| Compound | Theory | Remark | Work of separation, W_sep [J/m2] |
|---|---|---|---|
| Σ21 (4-21)[11-2] symmetric tilt grain boundary in rock-salt TiC | r²SCAN | not checked against measurements | 3.45 |
| the Σ61 (650)[001] symmetric tilt grain boundary in diamond-cubic Si | HSE06 | not checked against measurements; may depend on the cell's size | 2.88 |